DFT results

MoWB in P4/nbm, No. 125 (2 + 2 superlattice) was studied in HSE06, where its density of electronic states g(E) within roughly 0.4 eV on either side of the Fermi level equals 0.442 states/eV per atom.
Within HSE06, MoNi in Pmma, No. 51 is found to have a density of electronic states g(E) within roughly 0.4 eV on either side of the Fermi level of 0.570 states/eV per atom.
AuIn2 in P63/mmc was studied in r²SCAN, where its density of electronic states g(E) within roughly 0.4 eV on either side of the Fermi level equals 0.356 states/eV per atom.
Within SCAN+rVV10, RuWO₄ in Cmmm, No. 65 (1 + 1 superlattice) is found to have a density of electronic states g(E) within roughly 0.4 eV on either side of the Fermi level of 0.411 states/eV per atom.
Within PBEsol, ZrTaNbN in P4mm (1 + 1 superlattice) is found to have a density of electronic states g(E) within roughly 0.4 eV on either side of the Fermi level of 0.721 states/eV per atom.
AlAg in P-6m2, No. 187 (3 + 3 superlattice) was studied in rSCAN, where its density of electronic states g(E) within roughly 0.4 eV on either side of the Fermi level equals 0.314 states/eV per atom.
LaAg₂AlIn in I4mm, No. 107 (1 + 1 superlattice) was studied in TM, where its density of electronic states g(E) within roughly 0.4 eV on either side of the Fermi level equals 0.618 states/eV per atom.
Ti₆MoFe in Pm-3, No. 200 was studied in LAK, where its density of electronic states g(E) within roughly 0.4 eV on either side of the Fermi level equals 1.648 states/eV per atom.